Calculations on C11H8BrN3O in P-1, triclinic with r2SCAN+rVV10 shifted to the HSE06 gap yield a direct absorption onset at α = 1 μm⁻¹ of 3.43 eV, a theoretical onset energy in excess of the band gap Eg of 0.04 eV, a direct absorption onset at α = 10 μm⁻¹ of 3.56 eV, an α_direct at λ = 589 nm of 0.00 per μm and an ideal PCE at 0.5 μm absorber thickness (direct transitions only) of 1.5 %.

Calculations on BiMnF5 in C2/c, monoclinic with r2SCAN+U shifted to the HSE06 gap yield a direct absorption onset at α = 1 μm⁻¹ of 4.45 eV, a theoretical onset energy in excess of the band gap Eg of 0.27 eV, a direct absorption onset at α = 10 μm⁻¹ of 6.07 eV, an α_direct at λ = 589 nm of 0.00 per μm and an ideal PCE at 0.5 μm absorber thickness (direct transitions only) of 0.0 %.

Calculations on CsBaCuF6 in C2/m with r2SCAN shifted to the HSE06 gap yield a direct absorption onset at α = 1 μm⁻¹ of 3.06 eV, a theoretical onset energy in excess of the band gap Eg of 0.00 eV, a direct absorption onset at α = 10 μm⁻¹ of 3.09 eV, an α_direct at λ = 589 nm of 0.00 per μm and an ideal PCE at 0.5 μm absorber thickness (direct transitions only) of 2.1 %.

Calculations on CuGa2O4 in I41/amd with r2SCAN shifted to the HSE06 gap yield a direct absorption onset at α = 1 μm⁻¹ of 3.09 eV, a theoretical onset energy in excess of the band gap Eg of 0.01 eV, a direct absorption onset at α = 10 μm⁻¹ of 3.18 eV, an α_direct at λ = 589 nm of 0.00 per μm and an ideal PCE at 0.5 μm absorber thickness (direct transitions only) of 3.6 %.

Calculations on AcSc(PO4)2 in P-3m1, trigonal with r2SCAN shifted to the HSE06 gap yield a direct absorption onset at α = 1 μm⁻¹ of 6.43 eV, a theoretical onset energy in excess of the band gap Eg of 0.39 eV, a direct absorption onset at α = 10 μm⁻¹ of 6.80 eV, an α_direct at λ = 589 nm of 0.00 per μm and an ideal PCE at 0.5 μm absorber thickness (direct transitions only) of 0.0 %.

Calculations on NpCl2F in Cm with r2SCAN+rVV10 shifted to the HSE06 gap yield a direct absorption onset at α = 1 μm⁻¹ of 3.62 eV, a theoretical onset energy in excess of the band gap Eg of 0.07 eV, a direct absorption onset at α = 10 μm⁻¹ of 5.87 eV, an α_direct at λ = 589 nm of 0.00 per μm and an ideal PCE at 0.5 μm absorber thickness (direct transitions only) of 0.8 %.

With r2SCAN+rVV10 shifted to the HSE06 gap, we obtain for C9H8O4 in P-1, triclinic a direct absorption onset at α = 1 μm⁻¹ of 4.71 eV, a theoretical onset energy in excess of the band gap Eg of 0.03 eV, a direct absorption onset at α = 10 μm⁻¹ of 4.81 eV, an α_direct at λ = 589 nm of 0.00 per μm and an ideal PCE at 0.5 μm absorber thickness (direct transitions only) of 0.0 %.

With r2SCAN+rVV10 shifted to the HSE06 gap, we obtain for NaMgNpBr6 in P-31c, trigonal a direct absorption onset at α = 1 μm⁻¹ of 4.74 eV, a theoretical onset energy in excess of the band gap Eg of 0.98 eV, a direct absorption onset at α = 10 μm⁻¹ of 4.84 eV, an α_direct at λ = 589 nm of 0.00 per μm and an ideal PCE at 0.5 μm absorber thickness (direct transitions only) of 0.1 %.

Calculations on KNaTeCl6 in P312, trigonal with r2SCAN shifted to the HSE06 gap+SOC yield a direct absorption onset at α = 1 μm⁻¹ of 3.51 eV, a theoretical onset energy in excess of the band gap Eg of 0.05 eV, a direct absorption onset at α = 10 μm⁻¹ of 3.55 eV, an α_direct at λ = 589 nm of 0.00 per μm and an ideal PCE at 0.5 μm absorber thickness (direct transitions only) of 1.2 %.

Calculations on Rb3GdBr2Cl4 in C2 with r2SCAN+rVV10 shifted to the HSE06 gap yield a direct absorption onset at α = 1 μm⁻¹ of 5.90 eV, a theoretical onset energy in excess of the band gap Eg of 0.06 eV, a direct absorption onset at α = 10 μm⁻¹ of 7.38 eV, an α_direct at λ = 589 nm of 0.00 per μm and an ideal PCE at 0.5 μm absorber thickness (direct transitions only) of 0.0 %.

Calculations on Cs3SbO4 in Pnma, orthorhombic with r2SCAN+rVV10 shifted to the HSE06 gap yield a direct absorption onset at α = 1 μm⁻¹ of 5.06 eV, a theoretical onset energy in excess of the band gap Eg of 0.42 eV, a direct absorption onset at α = 10 μm⁻¹ of 5.50 eV, an α_direct at λ = 589 nm of 0.00 per μm and an ideal PCE at 0.5 μm absorber thickness (direct transitions only) of 0.0 %.

Calculations on Na6PoO6 in R-3, rhombohedral with r2SCAN shifted to the HSE06 gap yield a direct absorption onset at α = 1 μm⁻¹ of 3.14 eV, a theoretical onset energy in excess of the band gap Eg of 0.36 eV, a direct absorption onset at α = 10 μm⁻¹ of 3.54 eV, an α_direct at λ = 589 nm of 0.00 per μm and an ideal PCE at 0.5 μm absorber thickness (direct transitions only) of 3.2 %.

Calculations on C15H15NO5 in P-1, triclinic with r2SCAN+rVV10 shifted to the HSE06 gap yield a direct absorption onset at α = 1 μm⁻¹ of 3.50 eV, a theoretical onset energy in excess of the band gap Eg of 0.09 eV, a direct absorption onset at α = 10 μm⁻¹ of 3.56 eV, an α_direct at λ = 589 nm of 0.00 per μm and an ideal PCE at 0.5 μm absorber thickness (direct transitions only) of 1.2 %.

Calculations on KAg2AlF6 in R-3, rhombohedral with r2SCAN shifted to the HSE06 gap yield a direct absorption onset at α = 1 μm⁻¹ of 5.10 eV, a theoretical onset energy in excess of the band gap Eg of 0.53 eV, a direct absorption onset at α = 10 μm⁻¹ of 7.60 eV, an α_direct at λ = 589 nm of 0.00 per μm and an ideal PCE at 0.5 μm absorber thickness (direct transitions only) of 0.0 %.

With r2SCAN shifted to the HSE06 gap, we obtain for BeO in I4/m a direct absorption onset at α = 1 μm⁻¹ of 8.44 eV, a theoretical onset energy in excess of the band gap Eg of 0.05 eV, a direct absorption onset at α = 10 μm⁻¹ of 9.15 eV, an α_direct at λ = 589 nm of 0.00 per μm and an ideal PCE at 0.5 μm absorber thickness (direct transitions only) of 0.0 %.

Calculations on SrFeOSe in Pnma, orthorhombic with r2SCAN shifted to the HSE06 gap yield a direct absorption onset at α = 1 μm⁻¹ of 2.84 eV, a theoretical onset energy in excess of the band gap Eg of 0.10 eV, a direct absorption onset at α = 10 μm⁻¹ of 2.86 eV, an α_direct at λ = 589 nm of 0.00 per μm and an ideal PCE at 0.5 μm absorber thickness (direct transitions only) of 6.1 %.